Pt2NiZn [I4/mmm], Ir substituting for Pt, 1 in 16; MACE-MPA-0 (machine-learned potential); substitution energy 0.7 eV
In3AsSSe2 [Pmn21], Si substituting for As, 1 in 4; r2SCAN meta-GGA; substitution energy 1.7 eV
CrN [I4/m], iron replacing chromium (Fe_Cr), 1 in every 12 substituted; HSE06 hybrid DFT (remark: doubtful: the cells may differ in a second way, such as a distortion that only some of them made, so their differences needn't come from the stated change); substitution energy 1.1 eV
trirutile VTa2O6, antimony replacing tantalum (Sb_Ta), 1 in every 8 substituted; GGA-PBEsol (remark: not the ground state); substitution energy 4.3 eV
ZnCaBaSb2 [Cmc21], tellurium replacing antimony (Te_Sb) (8-fold site), 1 in every 12 substituted; HSE06 hybrid DFT (remark: doubtful); substitution energy -0.4 eV
Al2GaSb3 [P2], lead replacing gallium (Pb_Ga), 1 in every 4 substituted; PET-OMAD-S (machine-learned potential); substitution energy 0.9 eV
MgCu2SiSTe3 [Cm], Bi substituting for Te (site 1 of 2), 1 in 12; HSE06 hybrid DFT (remark: doubtful: it includes the strain energy of another functional's geometry); substitution energy 2.1 eV
BiSe2 [P-1], tin replacing bismuth (Sn_Bi), 1 in every 12 substituted; PET-OMAD-S+D3(BJ) (machine-learned potential); substitution energy 0.1 eV
GaNaSi [P-3m1], calcium replacing sodium (Ca_Na), 1 in every 18 substituted; PET-MAD-S 1.6 (machine-learned potential); substitution energy -1.2 eV
Pd3AuSn2Sb6 [R-3], Cu substituting for Pd, 1 in 6; GGA-PBEsol; substitution energy 1.2 eV
In4GaP4Sb [Cm], O substituting for P (site 2 of 4), 1 in 12; GGA-PBEsol; substitution energy -0.9 eV
Al4Ga2AsSb5 [C2], tellurium replacing antimony (Te_Sb) (site 2 of 5), 1 in every 15 substituted; r2SCAN+rVV10 (remark: doubtful); substitution energy 0.3 eV
Sr2BaS3 [Immm], fluorine replacing sulfur (F_S) (site 1 of 2), 1 in every 15 substituted; r2SCAN+rVV10; substitution energy -0.5 eV
WV8 [I4/mmm], chromium replacing vanadium (Cr_V) (14-fold site), 1 in every 24 substituted; BEEF-vdW (remark: doubtful: it includes the strain energy of another functional's geometry); substitution energy -0.1 eV
IrZr3 [C2], copper replacing iridium (Cu_Ir), 1 in every 8 substituted; HSE06 hybrid DFT; substitution energy 2.3 eV
ZrBaAs2O8 [C2/m], yttrium replacing barium (Y_Ba), 1 in every 4 substituted; N12 (remark: doubtful: it includes the strain energy of another functional's geometry); substitution energy 1.7 eV
GaMn8Ti3 [P3m1], hafnium replacing titanium (Hf_Ti) (next to 12 Mn and 4 Ti), 1 in every 9 substituted; MS-B86bl (remark: doubtful: it includes the strain energy of another functional's geometry); substitution energy 0.2 eV
CaPd6Bi [P4/mmm], Ti substituting for Ca, 1 in 4; GGA-PBEsol (remark: doubtful); substitution energy -0.8 eV
HfPt2S3Se3, Te substituting for S (site 2 of 3) in a sheet, 1 in 9; TM (remark: doubtful: it includes the strain energy of another functional's geometry); substitution energy -0.1 eV
CuCo4Ti3 [R-3m], iron replacing cobalt (Fe_Co) (next to 6 Co, 3 Cu and 5 Ti), 1 in every 16 substituted; r2SCAN meta-GGA (remark: doubtful: the cells may be in different spin or electronic states, so their differences needn't come from the stated change); substitution energy 0.4 eV
InAgLi2Cl6 [R3], lead replacing indium (Pb_In), 1 in every 4 substituted; GGA-PBEsol (remark: doubtful); substitution energy 1.2 eV
gamma-Mg2GeO4, indium replacing germanium (In_Ge), 1 in every 8 substituted; r2SCAN+D3(BJ)-ATM; substitution energy 3.3 eV
2H-YCuO2 [P63/mmc], Sb substituting for Cu, 1 in 8; GGA-PBEsol; substitution energy 1.5 eV
Ga2Nb2Ti [P4/mbm], zirconium replacing titanium (Zr_Ti), 1 in every 6 substituted; GGA-PBEsol; substitution energy -0.1 eV
WBaO4 [C2/c], zinc replacing tungsten (Zn_W), 1 in every 4 substituted; HSE06 hybrid DFT (remark: doubtful); substitution energy 11.5 eV
ZnTi2N MAX phase, hafnium replacing titanium (Hf_Ti), 1 in every 16 substituted; GGA-PBEsol; substitution energy 0.3 eV
MgSe [P42/mnm], phosphorus replacing selenium (P_Se), 1 in every 16 substituted; MS2 (remark: doubtful: it includes the strain energy of another functional's geometry); substitution energy 2.8 eV
Bi2Pd9Pt [P4/mmm], zinc replacing palladium (Zn_Pd) (site 2 of 4), 1 in every 18 substituted; HSE06 hybrid DFT; substitution energy -0.4 eV
CrHfCN [P4/mmm], Pb substituting for Hf, 1 in 8; MACE-MPA-0 (machine-learned potential); substitution energy 7.3 eV
zinc-blende GaAs [F-43m], Br substituting for As, 1 in 27; r2SCAN+rVV10 (remark: doubtful); substitution energy 1.8 eV
Tl5F3Br2 [C2/m], chlorine replacing fluorine (Cl_F) (4-fold site), 1 in every 9 substituted; GGA-PBEsol; substitution energy 1.4 eV
Pb2TiNbO6 [P4/mmm], Zr substituting for Ti, 1 in 4; GGA-PBEsol; substitution energy -0.2 eV